Computed values

a mean-field microkinetic model on RPBE//rev-vdW-DF2 (worse than guessing on published processes) run on thermal ALD of Ir on Ir(100) from Ir(cod)Cp, then H2O, doses: 10 Pa for 2 s then 100 Pa for 10 s, with 5 s purges, cod: 1,5-cyclooctadiene (remark: this model missed its lab check; the model has no sink for the precursor's carbon, so any that stays limits growth; no growth of Ir; that may be false, as this functional puts deposition too far uphill) finished: net Ir growth per cycle at 100 °C = 0.00 atoms/nm², net Ir growth per cycle at 200 °C = 0.017 atoms/nm², net Ir growth per cycle at 300 °C = 0.042 atoms/nm², net Ir growth per cycle at 400 °C = 0.068 atoms/nm²
r2SCAN+rVV10 run on (Sr, Mo) co-doped monoclinic HfO₂ (P21/c) with 6.25% Sr and 6.25% Mo on the cation sites, fully relaxed, single Hf₂₈Sr₂Mo₂O₆₄ SQS finished: Sr effective coordination number = 6.7, average bond length l_av of Sr = 2.365 Å, Hf effective coordination number = 6.6, average bond length l_av of Hf = 2.125 Å, Mo effective coordination number = 5.9, average bond length l_av of Mo = 1.956 Å
r2SCAN+rVV10 run on strontium-doped Hf₀.₅Zr₀.₅O₂ in the polar Pca2_1 phase, Sr on 6.25% of cation sites with compensating V_O on 3.12% of O sites, (111) thin film, in-plane biaxial strain -2%, one Hf₁₅Zr₁₅Sr₂O₆₂ quasirandom supercell, homogeneous ferroelectric switching along the polar/spacer layer-exchange path finished: average volume per cation in the transition-state structure = 33.55 Å3, calculated band gap E_g (at the transition state) = 4.06 eV
LAK on r2SCAN geometries run on non-crystalline Ga-Zn oxide of metal composition Ga:Zn = 1:5, O atom (neighbours Ga at 1.87 Å (which has 4 O), Zn at 1.99 Å (4 O), Zn at 2.01 Å (3 O), Zn at 2.05 Å (5 O); 3.15 Å from the defect) at an O vacancy holding one H (charge +1; as H on metal; the missing O was bonded to 2 Ga and 1 Zn; nearest metals Ga at 1.7 Å, Zn at 2.0 Å, Ga at 2.9 Å, Zn at 3.1 Å and Ga at 3.4 Å) (remark: such values missed their lab check; a learned potential made the glass) finished: C_Q(¹⁷O) = 1.48 MHz, η (EFG) = 0.08
ωB97X-D3(BJ) run on transition state of the gas-phase ligand exchange Nb(N(CH3)2)5 + Si2H6 → NbH(N(CH3)2)4 + CH3N(CH3)SiH2SiH3, on the singlet surface finished: imaginary frequency magnitude = 108 cm⁻¹, niobium–silicon interatomic distance for the additional bond joining the reactants = 3.06 Å, Mayer bond order for the additional inter-reactant Nb-Si bond = 0.16, net Hirshfeld charge on the first reactant moiety = 0.18 e
GGA-PBEsol run on Cu in Fm3̄m, Au solute atom at the (111) surface, top-layer Au_Cu substitution at the foot of the A step, unreconstructed (557) vicinal with 12.4 Å wide terraces, 1 Au per 7.6 Å of step finished: height relative to the unrelaxed step edge = -1.84 Å, Δx from the unrelaxed step edge (+x towards the lower terrace) = 1.55 Å, shortest Au-Cu interatomic distance = 2.53 Å
r²SCAN run on OsSi in Pm-3m, free-standing 0.83 nm thick (110) film, 4 atomic layers, 300 K, current along [1-10] (remark: not checked against measurements) finished: Sharvin conductance per width G_Sh/W at a Fermi-level offset of -0.2 eV = 6.71 G₀/nm, Sharvin conductance per width G_Sh/W at a Fermi-level offset of -0.1 eV = 6.71 G₀/nm, Sharvin conductance per width G_Sh/W at a Fermi-level offset of +0.1 eV = 5.77 G₀/nm, Sharvin conductance per width G_Sh/W at a Fermi-level offset of +0.2 eV = 5.26 G₀/nm
rev-vdW-DF2 run on adsorbed Al(C₂H₅)₃ on CoAl(110) (mixed Al/Co termination, 17.6 Co/nm² preadsorbed), surface cell area 0.91 nm² (remark: an adsorbed state may be short-lived; it may split as it lands) finished: net Bader charge of the adsorbate = 0.22 e, ΔWF on adsorption = -0.82 eV, upper end of the adsorbate's harmonic vibrational spectrum = 3001 cm⁻¹
r2SCAN+rVV10//rev-vdW-DF2 run on reaction Ti(N(CH3)2)3(Cp)* → Ti(CH3NCH2)(N(CH3)2)2(Cp)* + H* on Si-terminated C54-TiSi2(111) precovered with 17.6 Ti per nm², surface cell area 1.82 nm² (remark: the same calculation in rev-vdW-DF2 missed its lab check on clean surfaces' barriers; the program warned about an electronic state; an adsorbed state may be short-lived) finished: energy barrier for the surface reaction from the adsorbed initial state = 0.45 eV
harmonic transition-state theory on optB88-vdW//rev-vdW-DF2 run on the reaction Ti(N(CH3)2)2Cl2* → Ti(CH3NCH2)(N(CH3)2)Cl2* + H* on Al-terminated γ-TiAl(110) precovered with 17.5 Al per nm², 1.37 nm² cell (remark: the same calculation in rev-vdW-DF2 missed its lab check on clean surfaces' barriers; the barrier may be too high, as the path starts above the reactants' lowest state; the barrier may be too low, as DFT didn't follow the whole path; may be too fast, as any rise to the separated fragments isn't counted) finished: log10(k_f/s⁻¹) at 200 °C = 5.9, log10(k_f/s⁻¹) at 300 °C = 7.2, log10(k_f/s⁻¹) at 400 °C = 8.1, log10 of the reactive sticking coefficient at 300 °C = -0.8
PBEsol on r2SCAN geometries run on Pd₂Si in P6̄2m, zinc in an interstitial position (remark: not checked against measurements) finished: Zn defect formation energy (reference: elemental bulk Zn) = 0.07 eV
GGA-PBEsol run on polar orthorhombic (Pca21) ZrO₂ with Al on 6.25% of the cation sites and H on 3.12% of the anion sites, stress-free, one SQS (Zr₃₀Al₂O₆₂H₂), homogeneous switching, polar layers become spacers and spacers become polar (remark: not checked against measurements) finished: ΔE_sw (switching barrier) = 39.0 meV per formula unit, total energy change on polarization reversal with the dopant configuration frozen = 29.4 meV per formula unit, half the switched polarization along c = 47.2 μC/cm2